Simulation summary

Within GFN1-xTB (tight binding), neutral antisite molybdenum on the silicon sublattice (site 2 of 4) in MoSi4C5 (space group P3m1) (40 atoms/cell) is found to have a DOS within ~0.4 eV of E_F of 0.454 states/eV per atom.
A sheet of TiSnSe4 (space group P2/m) (2 layers) was studied in PBE+D3(BJ), where its cleavage energy equals 0.44 J/m2.
CdIn2SnO6 (space group P-3m1) was studied in HSEsol, where its theoretical maximum bandgap in the neighbourhood of the Fermi energy equals 0.649 eV and its theoretical gap between the highest occupied and lowest unoccupied levels equals 0.649 eV.
A slab cut parallel to the (110) plane of NiFe (~9 Å thick ({100} of the parent cubic lattice)) was studied in optB86b-vdW, where its DOS within ~0.2 eV of E_F equals 0.969 states/eV per atom, its electron spin polarization in an energy window around E_F equals -60.07 % and its maximum spin magnetic moment on a single atom equals 2.948 μB.
Within PW91, a (001) slab of silicon disulfide (SiS2) (space group Pa-3) (5.7 Å thick) (remark: doubtful: the cells may differ in a second way, such as a distortion that only some of them made, so their differences needn't come from the stated change) is found to have an electron affinity of 5.19 eV.
A (10-10) slab of RhPt (space group R-3m) (3.9 Å thick) was studied in GGA-PBEsol, where its avg. NN distance r_NN equals 2.623 Å, its geometric slab thickness excluding atomic radii equals 2.838 Å and its minimum distance between any two atoms equals 2.557 Å.
A substitutional platinum impurity at the copper site (site 2 of 2) in Cu2PbGeS4 (space group I-4) (with 25% platinum and -1.2% equibiaxial strain parallel to (001) in the ordered crystal's frame) was studied in GGA-PBEsol, where its lattice parameter along the a axis equals 5.414 Å, its c-axis length equals 11.22 Å, its average distance from the dopant site to its 4 nearest neighbors equals 2.453 Å and its relative variation of the volume per atom equals -2.239 %.
A two-dimensional (2D) nanosheet of Al4InGaTe3Se3 was studied in r²SCAN, where its electron affinity equals 3.62 eV.